Calculated properties

r2SCAN+rVV10 predicts that Ca-Si co-doped wurtzite Al0.75Sc0.25N with 4.17% Ca and 4.17% Si on the cation sites (0 GPa, Al32Sc12Si2Ca2N48 quasirandom supercell, single configuration) (remark: not checked against measurements) has a unit-cell parameter a of 3.239 Å and a c of 5.019 Å.